gaseous Mn(iPr-amd), name: (N,N'-diisopropylacetamidinato)manganese by r2SCAN-D4//ωB97X-D3(BJ) (remark: the quintet is spin-contaminated, so the true gap may differ much) → electronic energy of the S = 2 state relative to the S = 3 state 0.73 eV
bare Cu(111), reaction pyridine → C5H4N* + H* (by C-H scission), 0.88 nm² cell by r2SCAN+rVV10 (remark: not checked against measurements) → reaction energy to the adsorbed products, relative to the separated reactants -0.76 eV
fragmentation of adsorbed AlH₂(CH₃) into AlH₂ and CH₃ adspecies on Al-terminated RuAl(100) by r2SCAN+rVV10//rev-vdW-DF2 (remark: this method puts whole depositions too far uphill) → reaction energy with each species adsorbed separately 0.77 eV
cuprite copper(I) oxide, Sn(Cu) by HSE06 → zero-phonon line for hole capture in charge state 0 1.28 eV, Franck–Condon relaxation energy on hole trapping by the 0 charge state 0.14 eV, average phonon energy for hole capture in charge state 0 50 meV, classical nonradiative hole-trapping barrier (defect charge 0 before capture) 2.40 eV, emission peak energy for radiative hole capture in charge state 0 1.15 eV, FWHM at 300 K of the luminescence from hole capture by a centre of charge 0 0.23 eV
dehydrated amorphous SiO₂ with strained, exposed Si sites and 1.4 free OH/nm², O atom (bonded to C, and to Si of the surface) of intact adsorbed butanal, coverage 0.69 per nm² by HSE06 ΔSCF on r2SCAN+rVV10 geometries (remark: not checked against measurements; one small patch, and a learned potential made the glass; the surface is metastable, as it has a lower form; at best metastable, as a reacted form is lower; less sure, as electrons probably drifted into a level that the hole pulls down) → core-level O 1s binding-energy shift (relative to O bonded to C in gaseous butanal) 2.43 eV
one K atom on free-standing graphene with a divacancy rebuilt as three pentagons and three heptagons by RPBE on r2SCAN+rVV10 geometries (remark: not checked against measurements) → ΔE‡ for passage through the sheet, relative to the landing site 11.93 eV
surface reaction NH₃* + O* ⟶ NH₂* + OH* on the Mo(110) slab by harmonic transition-state theory on r2SCAN+rVV10//rev-vdW-DF2 (remark: the same calculation in rev-vdW-DF2 missed its lab check on barriers; the barrier may be too low, as DFT didn't follow the whole path) → log10 of the reverse rate coefficient in s⁻¹ per surface site at 300 °C, for unit coverages of the reacting species 7.5
aqueous germanium–germanium bond oxidation in the GeH(GeH₃)F–GeH₃ cluster model of Ge with peracetic acid as the oxidant, 3 further explicit waters, etchant at 1 mol/L, multistep oxidation by ωB97M-V/SMD//B3LYP-D4 (remark: this method missed its lab check; ωB97M-V's barriers for Ge and SiGe are far above those from measured etch rates) → activation free energy at 25 °C (largest rise from the reactants or any earlier minimum) 123.1 kJ/mol, common logarithm of the transition-state theory (TST) rate per bond per second in 1 molar etchant at 25 °C -8.8, dilute-limit log k at 25 °C (k = second-order Eyring rate constant per bond in M⁻¹ s⁻¹) -8.8